a-Al$_2$O$_3$/a-SiO$_2$ stack, Al atom (bonded to 4 O at 1.73 to 1.84 Å; 3.1 Å from the defect's centre; 2.9 Å into the amorphous Al2O3 from the interface) at interstitial H (charge -1; 2.2 Å into the amorphous Al2O3 from the interface) in a stack by HSE06 (remark: one small model of the interface; includes a wider rearrangement of the stack) → ground-state intrinsic atomic orbital charge q$_{IAO}$ of Al 1.40 e
amorphous In-Ga oxide (In:Ga = 3:1), O atom (bonded to 3 In at 2.05 to 2.08 Å), defect-free, quenched sample 3 by HSE06 on r2SCAN geometries (remark: such values missed their lab check; a learned potential made the glass) → ¹⁷O quadrupole coupling C_Q (eQV_zz/h) 5.42 MHz
O vacancy near the interface of m-HfO$_2$(001) on a-SiO$_2$, 2.0 Å into the amorphous SiO2 from interface 1, at a site bonded to 2 Si by HSE06 (remark: one site in one model; shallow levels aren't counted; a nearby site is lower; a lower state of another sort isn't counted) → most stable charge state for E$_F$ at the valence band maximum of monoclinic HfO$_2$ 2 e, equilibrium charge state q for E$_F$ at the monoclinic HfO$_2$ CBM 0.00 e
amorphous InGaZnO$_4$, O atom (bonded to 1 In, 2 Ga and 1 Zn at 1.84 to 2.25 Å), defect-free, quenched sample 1 by r2SCAN with semicore states (remark: such values missed their lab check; a learned potential made the glass) → ¹⁷O quadrupole coupling C_Q (eQV_zz/h) -3.41 MHz
the reaction RhCl(CO)2* + Si* → Rh(CO)2* + SiCl* on Si-terminated MnP-type RhSi(011) (axes b < a < c) by optB88-vdW//rev-vdW-DF2 (remark: this method puts whole depositions too far uphill) → reaction energy with each species adsorbed separately -0.32 eV
pristine TiN(100), surface Ti atom (bonded to 5 N, and to O of the adsorbate; 0.1 Å below the adsorbate-free surface's top heavy atom) beside intact adsorbed SiMe3(OMe), coverage 0.86 per nm² by RPBE ΔSCF on r2SCAN+rVV10 geometries (remark: its lab check passed, but had no case like this) → ΔE$_B$(Ti 2p3/2) relative to the substrate line 0.15 eV
(001) slab in vacuum with 5 cation layers cleaved from bulk α-PbO$_2$-type GeO$_2$ (space group Pbcn), indexed on a 4.3 × 5.3 × 4.8 Å cell, bare by r2SCAN+rVV10 (remark: not checked against measurements) → mean nearest-neighbor cation–anion distance in cation layer 1 from the surface (two-face average) 1.828 Å, mean nearest-neighbor cation–anion distance in cation layer 2 from the surface (two-face average) 1.892 Å, mean nearest-neighbor cation–anion distance in cation layer 3 from the surface (two-face average) 1.887 Å
bare NiSi(010), in the setting Pnma, whose b is the shortest axis, reaction aniline → C6H6N* + H* (by C-H scission), 1.13 nm² cell, gas at 10 Pa by transition-state theory on optB88-vdW//r2SCAN+rVV10 (remark: r2SCAN+rVV10 missed its lab check on sticking probabilities; the slab has a lower form; with estimated vibrations) → log10(k/s⁻¹) from the adsorbed state at 250 °C 3.4